## CoTi2N2 in I4/mmm
r²SCAN results
remark: doubtful
largest spin moment on one atom: 1.006 μB

## RbMnBiCl6 in P312, on the lattice of CsMnBiCl6
HSE results
largest spin moment on one atom: 4.566 μB